Calculated properties

1. gas-phase reaction TiCl3(OMe) → TiCl2(OMe) + Cl: CCSD(T)//PBE0-D3(BJ) bond dissociation enthalpy at 298 K 387.9 kJ/mol
2. gas-phase reaction Zn(CH2tBu)Cl → ZnCl + CH2tBu: ωB97M-V//PBE0-D3(BJ) (remark: this method missed its lab check) bond dissociation enthalpy at 298 K 303.4 kJ/mol, Gibbs energy of reaction at 298 K and 1 bar 250 kJ/mol, Gibbs energy of reaction at 500 K and 1 bar 212 kJ/mol, Gibbs energy of reaction at 700 K and 1 bar 174 kJ/mol
3. gas-phase reaction Ir(allyl)(CO)2 → Ir(CO)2 + allyl: ωB97M-V//PBE0-D3(BJ) (remark: not checked against measurements; spin-orbit coupling is treated only roughly) bond dissociation enthalpy at 298 K 324.1 kJ/mol, Gibbs energy of reaction at 298 K and 1 bar 272 kJ/mol, Gibbs energy of reaction at 500 K and 1 bar 236 kJ/mol, Gibbs energy of reaction at 700 K and 1 bar 201 kJ/mol
4. the gas-phase reaction SnF3Cl → SnF2Cl + F: r2SCAN-D4//PBE0-D3(BJ) bond dissociation enthalpy at 298 K 441.3 kJ/mol
5. gas-phase reaction MgMe2 → MgMe + Me: r2SCAN-D4//PBE0-D3(BJ) (remark: not checked against measurements) bond dissociation enthalpy at 298 K 240.9 kJ/mol
6. gas-phase reaction GeCl4(PH3) → GeCl4 + PH3: ωB97M-V//PBE0-D3(BJ) (remark: not checked against measurements; a ligand is only loosely held) bond dissociation enthalpy at 298 K 4.0 kJ/mol, Gibbs energy of reaction at 298 K and 1 bar -21 kJ/mol, Gibbs energy of reaction at 500 K and 1 bar -42 kJ/mol, Gibbs energy of reaction at 700 K and 1 bar -63 kJ/mol
7. gas-phase reaction SnH(NMe2)3 → SnH(NMe2)2 + NMe2: PBE0-D3(BJ) (remark: not checked against measurements) bond dissociation enthalpy at 298 K 225.4 kJ/mol, reaction entropy at 298 K and 1 bar 201 J/(mol K)
8. the gas-phase reaction NH2Br → NHBr + H: r2SCAN-D4//PBE0-D3(BJ) (remark: not checked against measurements) bond dissociation enthalpy at 298 K 368.3 kJ/mol
9. gas-phase reaction IrCp(cod) → IrCp + cod, cod: 1,5-cyclooctadiene: CCSD(T)//PBE0-D3(BJ) (remark: not checked against measurements) bond dissociation enthalpy at 298 K 508.4 kJ/mol
10. gas-phase reaction Hf(NMe2)4(SMe2) → Hf(NMe2)4 + Me2S: ωB97M-V//PBE0-D3(BJ) (remark: not checked against measurements) bond dissociation enthalpy at 298 K 41.4 kJ/mol, Gibbs energy of reaction at 298 K and 1 bar -14 kJ/mol, Gibbs energy of reaction at 500 K and 1 bar -51 kJ/mol, Gibbs energy of reaction at 700 K and 1 bar -88 kJ/mol
11. gas-phase reaction Si(OEt)4 → Si(OEt)3 + OEt: CCSD(T)//PBE0-D3(BJ) (remark: not checked against measurements) bond dissociation enthalpy at 298 K 528.6 kJ/mol
12. the gas-phase reaction SiMe3Et → SiMe3 + Et: CCSD(T)//PBE0-D3(BJ) bond dissociation enthalpy at 298 K 368.3 kJ/mol
13. gas-phase reaction In(OH) → In + OH: ωB97M(2)//PBE0-D3(BJ) (remark: not checked against measurements; spin-orbit coupling is treated only roughly) bond dissociation enthalpy at 298 K 396.4 kJ/mol
14. gas-phase reaction SnMe3Et → SnMe2Et + Me: PBE0-D3(BJ) bond dissociation enthalpy at 298 K 283.4 kJ/mol, reaction entropy at 298 K and 1 bar 156 J/(mol K)
15. gas-phase reaction GaCpCl2 → GaCl2 + Cp: PBE0-D3(BJ) (remark: not checked against measurements) bond dissociation enthalpy at 298 K 254.0 kJ/mol, reaction entropy at 298 K and 1 bar 190 J/(mol K)
16. gas-phase reaction Ir(dmp)3 → Ir(dmp)2 + dmp, dmp: 3-dimethylaminopropyl: PBE0-D3(BJ) (remark: not checked against measurements) bond dissociation enthalpy at 298 K 275.7 kJ/mol, reaction entropy at 298 K and 1 bar 257 J/(mol K)
17. gas-phase reaction SnH3(NiPr2) → SnH3 + NiPr2: r2SCAN-D4//PBE0-D3(BJ) (remark: not checked against measurements) bond dissociation enthalpy at 298 K 215.3 kJ/mol
18. gas-phase reaction WOF4(thf) → WOF4 + THF, thf: tetrahydrofuran: CCSD(T)//PBE0-D3(BJ) bond dissociation enthalpy at 298 K 106.4 kJ/mol
19. gas-phase reaction Ga(iPr)Cl2 → GaCl2 + iPr: PBE0-D3(BJ) (remark: not checked against measurements) bond dissociation enthalpy at 298 K 267.4 kJ/mol, reaction entropy at 298 K and 1 bar 184 J/(mol K)
20. gas-phase reaction Pb(OH) → Pb + OH: CCSD(T)//PBE0-D3(BJ) (remark: not checked against measurements; spin-orbit coupling is treated only roughly) bond dissociation enthalpy at 298 K 266.6 kJ/mol
21. the gas-phase reaction V(OEt)4 → V(OEt)3 + OEt: ωB97M-V//PBE0-D3(BJ) (remark: not checked against measurements) bond dissociation enthalpy at 298 K 328.6 kJ/mol, Gibbs energy of reaction at 298 K and 1 bar 264 kJ/mol, Gibbs energy of reaction at 500 K and 1 bar 219 kJ/mol, Gibbs energy of reaction at 700 K and 1 bar 175 kJ/mol
22. gas-phase reaction Zn(NH2)2 → Zn(NH2) + NH2: ωB97M(2)//PBE0-D3(BJ) (remark: not checked against measurements) bond dissociation enthalpy at 298 K 363.2 kJ/mol
23. gas-phase reaction IrCp(CO)(NH3) → IrCp(NH3) + CO: PBE0-D3(BJ) (remark: not checked against measurements) bond dissociation enthalpy at 298 K 291.7 kJ/mol, reaction entropy at 298 K and 1 bar 175 J/(mol K)
24. gas-phase reaction Zr(MeCp)(OtBu)3 → Zr(MeCp)(OtBu)2 + OtBu: ωB97M(2)//PBE0-D3(BJ) (remark: not checked against measurements) bond dissociation enthalpy at 298 K 459.7 kJ/mol